compound  symmetry  method  interband ε2 (3 eV)  interband ε2 (5 eV)
PtB  R-3m  r2SCAN  11  12